When the (010) surface of Fe2Ni5 in C2/c is calculated with r²SCAN, the surface energy is 2.19 J/m2.
When Na4TeO5 in P-1, triclinic is calculated with r²SCAN, the bulk modulus is 66 GPa.
When Ba2CuTeO6 in I4/mmm, tetragonal (temperature: 300, grain: 20) is calculated with HSE (remark: without scattering by spins), the lattice thermal conductivity in its best direction at 300 K by the Boltzmann equation in HSE06 is 3.94 W/(m K), the mean lattice thermal conductivity with one isotope of each element at 300 K by the Boltzmann equation in HSE06 is 3.21 W/(m K), the lattice thermal conductivity along a at 300 K by the Boltzmann equation in HSE06 is 3.94 W/(m K), the lattice thermal conductivity along b at 300 K by the Boltzmann equation in HSE06 is 3.94 W/(m K) and the lattice thermal conductivity along c at 300 K by the Boltzmann equation in HSE06 is 1.70 W/(m K).
When the (100) face of GaVO4 (gallium vanadate) in I-4, tetragonal is calculated with r²SCAN, the ionization energy is 8.60 eV.